DFT results

Calculations on a film with its surfaces parallel to the (10-11) planes of AlZn4 (film thickness ~10 Å, {733}-oriented with respect to the parent cubic axes) with HSE06 (remark: doubtful) yield an electronic DOS in a window of about ±0.2 eV centered on the Fermi energy of 0.261 states/eV per atom.

With PBEsol, we obtain for the (100) face of In3Zr2Sc in Cmmm, no. 65 (t_film = 8.8 Å) a WF of 3.92 eV.

Calculations on Au5MgAs in P4/mmm, no. 123 with mBEEF yield an electronic DOS in a window of about ±0.4 eV centered on the Fermi energy of 0.356 states/eV per atom.

With r2SCAN+D3(BJ)-ATM+SOC, we obtain for a 2D form of ordered MoS1.25Se0.5Te0.25 in Pm, no. 6 (2L) a cleavage energy E_cl of 0.33 J/m^2.

With HISS, we obtain for the (110) face of MnWTa2 in Fm-3m, no. 225 (t_film = 6.6 Å) (remark: doubtful) a WF of 4.87 eV.

Calculations on the (100) face of Y2MgBaO5 in Immm, no. 71 (t_film = 5.6 Å) with HSE06 yield a CBM depth below vacuum of 1.49 eV.

Calculations on Sb_Ti in MoTiW2Te8 in Pmm2, no. 25 (substituted fraction x = 1/4) with rVV10 yield an electronic DOS in a window of about ±0.4 eV centered on the Fermi energy of 0.419 states/eV per atom.

With SevenNet-0 (machine-learned potential), we obtain for AlCu2Y3 in P4/mmm, no. 123 a Voigt–Reuss–Hill shear modulus of 22.96 GPa, an E_VRH of 62.15 GPa, a C11 of 95.81 GPa, a C12 of 57.72 GPa, a C13 of 58.10 GPa and a C33 of 97.43 GPa.

With r²SCAN, we obtain for the (001) face of Ag2Te3 in Immm, no. 71 (t_film = 5.0 Å) a surface formation energy of 0.27 J/m^2.

Calculations on a sheet of WSnS4 in C2/m (4 layers) with LDA (remark: doubtful) yield a WF of 6.13 eV.

Calculations on the (101) face of Co8Mo in I4/mmm, no. 139 (t_film = 12.7 Å) with r²SCAN (remark: doubtful) yield a surface formation energy of 2.64 J/m^2.

Calculations on the (001) face of ZnRhMg in I4/mmm, no. 139 (t_film = 13.6 Å) with HSE06 (remark: doubtful) yield an electronic DOS in a window of about ±0.2 eV centered on the Fermi energy of 0.335 states/eV per atom.